Computed values

- interstitial Mn atom in fluorinated silicate glass (SiOF) containing 7% F, net charge +1, mean of the cells: DD-PBE0 on r2SCAN geometries (remark: not checked against measurements; the glass is a bond-switching model) energy barrier to migrate 10 Å from the most stable site 0.82 eV
- an extra Ag atom in amorphous silicon oxycarbide with 9% C and no H, charge 0, mean over cells: DD-PBE0 on r2SCAN geometries (remark: not checked against measurements; the glass is a bond-switching model; a lower path may be missing) energy barrier to migrate 10 Å from the most stable site 0.99 eV
- Ru atom inserted into amorphous La2O3, net charge +2, mean of the cells: DD-PBE0 on r2SCAN geometries (remark: not checked against measurements; a learned potential made the glass; a lower path may be missing; may be too low, as a lower state was found; a saddle is unconfirmed; the glass settles at the lowest site, which raises the barrier) energy barrier to migrate 10 Å from the most stable site 4.32 eV
- molybdenum interstitial in methylated silica glass (SiCOH) with two methyls per three silicon atoms, net charge +1, mean of the cells: HSE06 on r2SCAN geometries (remark: not checked against measurements; the glass is a bond-switching model; an electronic state is unsure; a lower path may be missing) energy barrier to migrate 10 Å from the most stable site 1.54 eV
- single Mg impurity atom in H-free SiOC glass with 9% C, net charge 0, mean of the cells: r2SCAN+rVV10 on r2SCAN geometries (remark: not checked against measurements; the glass is a bond-switching model; a lower path may be missing; charge or spin leaves the guest in some cells) energy barrier to migrate 10 Å from the most stable site 2.94 eV